Calculations on S₄SeZr in P2/m, No. 10 with rVV10 yield a calculated min. direct gap of 0.873 eV. With DD-r2SCANH+SOC, we obtain for BiF₆Tl in R3̄, No. 148 a calculated min. direct gap of 6.111 eV. With HSE, we obtain for Ca5TeSe4 in Immm (at 0.5 GPa) a calculated min. direct gap of 2.760 eV. Calculations on InS in R3m, No. 160 (-1.2% biaxial strain in the (0001) plane) with HSE06+D3(BJ) yield a calculated min. direct gap of 1.938 eV. Measurements on unstrained InS (β, orthorhombic) find a smallest direct gap of 2.58 eV. Calculations on KSrTlCl6 in P312 with HISS yield a calculated min. direct gap of 4.340 eV. With HSE, we obtain for CdMg₂Se₂Te in Cmc2₁, No. 36 a calculated min. direct gap of 2.769 eV. Calculations on PtSeSr₂ in R3̄m, No. 166 with DD-RSH-CAM yield a calculated min. direct gap of 2.095 eV. With HISS+SOC, we obtain for Mg₄PbS₃Se₂ in C2/m, No. 12 a calculated min. direct gap of 2.890 eV. With optB86b-vdW, we obtain for Al₃AsBP₃ in Pmm2, No. 25 (+1.5% biaxial strain in the (001) plane, other dimensions held) a calculated min. direct gap of 0.808 eV. Calculations on GeS₂Zn in P3m1, No. 156 with HSE yield a calculated min. direct gap of 2.174 eV. Calculations on NaCuC2 in P4/mmm (+1% biaxial strain in the (110) plane) with HSE yield a calculated min. direct gap of 2.242 eV. With GLLB-SC, we obtain for pyrite-type RuS2 in Pa-3 (at 3 GPa) a calculated min. direct gap of 2.200 eV. In experiments on RuS2 (Pa-3) at ambient pressure, the smallest direct gap is 1.85 eV.